Calculated properties

compound; space group; method; cell volume per atom [Å3/atom]
WMo3O12; Pm; rVV10; 12.9